pristine Ir(111), band of the symmetric Ru-C stretch of CH bonded to two C and Ru (one mode per cell) at the reacting site after the step Ru(EtCp)2 → C14H17Ru* + H* (Ru(EtCp)2 dissociates at a C-H bond of an ethyl's CH3), 1.0 nm² cell
functional: rev-vdW-DF2
remark: the product may have lower forms
mean length of the stretching bonds: 2.186 Å

Al8SbAs7 in F-43m, Br on As's site, an ordered alloy, on the 24g site with 4 Al neighbours at a mean 2.47 Å, in the growth that favours it most, with chemical potentials relative to the elements of -1.67 eV for Br and -1.25 eV for As
functional: r2SCAN with HSE06 band edges
remark: not checked against measurements
formation energy with Fermi level at valence band top (charge +2): 0.04 eV
formation energy with Fermi level at valence band top (charge +1): 1.47 eV
formation energy with Fermi level at valence band top (charge 0): 2.37 eV
formation energy with Fermi level at valence band top (charge -1): 4.39 eV
formation energy with Fermi level at valence band top (charge -2): 6.45 eV
formation energy with Fermi level in mid gap: 1.69 eV

θ-aluminum oxide, Si_Al–Si_Al complex, charge +1, spin 1/2, on the Al site with 4 O at a mean 1.77 Å and the Al site with 4 O at a mean 1.77 Å, about Cs symmetry, nucleus: Al with 6 O at 1.85 to 1.99 Å, 3.28 Å from the atom with the most spin, mean of 2 alike
functional: r2SCAN on HSE06 geometries
remark: this charge is never the stable one
quadrupole coupling eQVzz/h of ²⁷Al: 4.03 MHz
net spin on the atom (in its Voronoi cell): 0.008 electrons

vitreous Ta3N5, reaction Ta-N + HBr → Ta-Br + H-N of one molecule with one Ta-N bond, at one 2.12 Å bond picked as typical, with the attacked Ta bonded to 6 N, and the leaving N to 4 Ta at angles of 88°, 99° and 171° to the bond
functional: r2SCAN+rVV10
remark: not checked against measurements; a learned potential made the glass; other bonds change too; the search is unsure in glasses with a metal
energy of the molecule beside the bond before it reacts (relative to the free gas and the empty glass): 3.88 eV

water attack on the Si-O bond of Si(OH)F2-OH, assisted by H3PO4, in aqueous solution, 3 further explicit waters, etchant at 1 mol/L, associative path
functional: LC-ωPBE-D3(BJ)/SMD//B3LYP-D4
remark: this method missed its lab check; a structure keeps a stray imaginary mode
Gibbs energy of the reactant complex relative to the separated reactants (25 °C): 11.0 kJ/mol
Gibbs energy of the second intermediate relative to the separated reactants (adduct, 25 °C): 34.8 kJ/mol

bare (-111) surface of monoclinic ZrO2, surface O atom (bonded to 2 Zr, and to C of the adsorbate; level with the adsorbate-free surface's top heavy atom) beside intact adsorbed CF3COOH, coverage 0.75 per nm²
functional: r2SCAN+rVV10
remark: at best metastable, as a reacted form is lower; a bond of the surface opens
shortest bond length O-Zr: 2.18 Å
longest bond length O-Zr: 2.21 Å
bond length O-C (to the adsorbate): 1.40 Å

gaseous Rh(PF3)4, name: tetrakis(trifluorophosphine)rhodium
functional: binary-encounter-Bethe (BEB) theory on G0W0 levels//ωB97X-D3(BJ)
remark: not checked against measurements
total electron-impact ionization cross section at 8 eV: 0.000223 Å²
total electron-impact ionization cross section at 10 eV: 0.233 Å²
total electron-impact ionization cross section at 12 eV: 0.950 Å²
total electron-impact ionization cross section at 15 eV: 2.27 Å²
total electron-impact ionization cross section at 20 eV: 5.95 Å²
total electron-impact ionization cross section at 30 eV: 14.7 Å²

pristine W(100), one impact of a neutral 25 eV He atom, incident along the normal, on a line that passes 1.45 Å from W at the top and 1.35 Å from W 1.5 Å below the top, slab at 0 K, depths below the host's highest atom, negative above it
functional: r2SCAN molecular dynamics
remark: one trajectory, not a mean
depth of the projectile (at 409.5 fs): 3.05 Å

the gas-phase ligand exchange ReF6 + BH3 → ReHF5 + BH2F
functional: CCSD(T)//ωB97X-D3(BJ)
remark: not checked against measurements; strong spin-orbit coupling is left out; its basis overbinds saddles with such heavy atoms, so the barrier is probably too low
transition-state enthalpy at 298 K (relative to the separated reactants, doublet path, step 2 of 2): -44.6 kJ/mol

gas-phase reaction V(NtBu)Br3 → V(NtBu)Br2 + Br
functional: a collision-limit estimate on ωB97M-V//PBE0-D3(BJ)
remark: not checked against measurements; unsure, as CCSD(T) disagrees
log10 of an upper bound on the high-pressure rate constant in s⁻¹ (400 °C): -0.8

the aqueous oxidation of the Si-Si bond of SiF3-Si(SiH3)2GeH3 (a cluster model of SiGe) by peracetic acid, 3 further explicit waters, etchant at 1 mol/L, multistep oxidation
functional: ωB97M-V/SMD//B3LYP-D4
remark: this method missed its lab check; the change with temperature is unreliable
Gibbs energy barrier at 80 °C (largest rise from the reactants or any minimum reached first): 53.8 kJ/mol
log10 of the Eyring rate per bond in s⁻¹ (80 °C, 1 mol/L of etchant): 4.9

Co(acac)3 adsorbed on Co/Si-terminated CoSi(100) precovered with 14.1 Si per nm², 1.56 nm² cell, acac: acetylacetonate
functional: rev-vdW-DF2
remark: the surface itself rearranges
shortest bond from adsorbate O to surface Si: 1.79 Å
shortest bond from adsorbate C to surface Si: 1.97 Å
longest C-C bond length within the adsorbate: 1.53 Å
longest Co-O bond length within the adsorbate: 2.06 Å
longest C-O bond length within the adsorbate: 1.50 Å

Mo2C in Pbcn, interstitial S, another low site, S takes a site of C and pushes that atom out, S next to 6 Mo, host C displaced off the lattice sites, 0.06 Å from the nearest ideal C site
functional: r2SCAN
remark: rough, from a coarse k-mesh
relaxation volume: 15.3 Å³

wurtzite ZnS with 41.7% Cd on the cation sublattice, stress-free, one quasi-random Zn28Cd20S48 cell, uniform polarization reversal through the layered hexagonal structure
functional: r2SCAN+rVV10
mean travel of the anions relative to the cations: 1.614 Å
effective charge of an anion over its travel: -1.98 e

surface-fluorinated (-111)-oriented monoclinic HfO2 (fluorine areal density 18.3 nm⁻²), S atom (bonded to H and C, and to Hf of the surface) of intact adsorbed MeSH, coverage 0.76 per nm²
functional: PBEsol ΔSCF on r2SCAN+rVV10 geometries
remark: not checked against measurements; the surface is metastable, as it has a lower form; a bond of the surface opens
core-level S 2p3/2 binding-energy shift (relative to S bonded to H and C in gaseous MeSH): 0.50 eV

reaction Ni(CH2CHCH2)(Cp)* → Ni(CH2CHCH2)* + (Cp)* on Si-terminated NiSi2(111) precovered with 2.6 N(CH3)2 per nm², 1.15 nm² cell
functional: rev-vdW-DF2
remark: this method missed its lab check on clean surfaces' barriers
activation barrier from the adsorbed reactant: 0.54 eV
energy of the transition state relative to the gas-phase reactant: -0.74 eV

surface Al(C2H5)3 splitting into Al(C2H5)2 and C2H5, all adsorbed, on Al/Ir-terminated IrAl(110) precovered with 3.9 C2H5 per nm², 1.02 nm² cell
functional: optB88-vdW//rev-vdW-DF2
remark: the same calculation in rev-vdW-DF2 missed its lab check on clean surfaces' barriers; an adsorbed state may be short-lived; it may split as it lands
activation barrier from the adsorbed reactant: 0.26 eV

bond cleavage in adsorbed AlH3(N(CH3)3) yielding the adsorbates AlH3 and N(CH3)3 on aluminum-terminated NiAl(100)
functional: rev-vdW-DF2
Al-N distance in the transition state (breaking bond): 3.63 Å
magnitude of the transition state's imaginary frequency (rigid slab): 42 cm-1
net Bader charge on the adsorbate in the transition state: -1.48 e
zero-point correction to the forward barrier: -0.12 eV

thermal ALD of TiN on N/Ti-terminated TiN(100) from Ti(N(CH3)2)2Cl2, then N2H4, doses: 10 Pa for 2 s then 100 Pa for 10 s, with 5 s purges
functional: a mean-field microkinetic model on r2SCAN+rVV10//rev-vdW-DF2 (worse than guessing on published processes)
remark: this model missed its lab check; the model lacks some of a nitride's states, so a lack of growth may be false; growth from the precursor alone may be false; the model has no sink for the precursor's carbon, so any that stays limits growth; no growth of TiN; that may be false, as this functional puts deposition too far uphill
net N growth per cycle (400 °C): 0.047 atoms/nm²
net Ti growth per cycle (400 °C): 0.047 atoms/nm²

polar Pca2₁ phase of HfO2 with 6.25 cat.% La and compensating vacancies on 1.56% of O sites, clamped to the polar phase's (111) plane at +3% biaxial strain, in its own lowest orientation, one quasi-random Hf30La2O63 cell
functional: r2SCAN+rVV10
effective coordination number of La: 6.6
mean bond length of La: 2.413 Å
effective coordination number of Hf: 6.4
mean bond length of Hf: 2.135 Å
effective coordination number of O: 3.2
mean bond length of O: 2.143 Å

4H-silicon carbide, V_Si–H_i complex, on the hexagonal site of Si, net spin 2 μB at charge -1 and 1 μB at charge -2, in a metastable form at charge -2
functional: HSE06
remark: the spin is unsure; such energies were too low in their lab check
vertical emission energy if radiative (electron capture at charge -1): 0.46 eV
vertical photoionization energy (electron release from charge -2): 1.19 eV
vertical emission energy if radiative (hole capture at charge -2): 1.95 eV
vertical photoionization energy (hole release from charge -1): 2.68 eV

the reaction HI* → H* + I* on Ru(0001) precovered with 1.9 (MeCp) per nm², 1.59 nm² cell
functional: harmonic transition-state theory on r2SCAN+rVV10//rev-vdW-DF2
remark: the same calculation in rev-vdW-DF2 missed its lab check on clean surfaces' barriers
log10 of the forward rate constant in s⁻¹ (200 °C): 10.4
log10 of the forward rate constant in s⁻¹ (300 °C): 10.8
log10 of the forward rate constant in s⁻¹ (400 °C): 11.1
log10 of the backward rate constant in s⁻¹ (300 °C, per site at unit coverages): -11.6

non-crystalline In-Zn oxide of metal composition In:Zn = 2:1, O atom (bonded to 2 In and 1 Zn; to 2 In and 2 Zn without the defect; 2.54 Å from the defect) at an O vacancy holding one H (charge +1; as H on metal; the missing O was bonded to 3 In and 1 Zn; nearest metals Zn at 2.0 Å, In at 2.1 Å, In at 2.2 Å, In at 2.8 Å and In at 3.5 Å)
functional: LAK on r2SCAN geometries
remark: such values missed their lab check; a learned potential made the glass
quadrupole coupling C_Q of ¹⁷O: 4.55 MHz

polar Pca2₁ phase of Hf0.5Zr0.5O2 with 3.12 cat.% Ba and compensating vacancies on 1.56% of O sites, (001) film at 0% biaxial strain, one quasi-random Zr16Hf15BaO63 cell, uniform polarization reversal with the polar and spacer layers swapping roles
functional: r2SCAN+rVV10
remark: this method missed its lab check; real films switch at far lower fields
intrinsic coercive field from the path's steepest slope (forward): 12.2 MV/cm
intrinsic coercive field from the path's steepest slope (backward): 10.1 MV/cm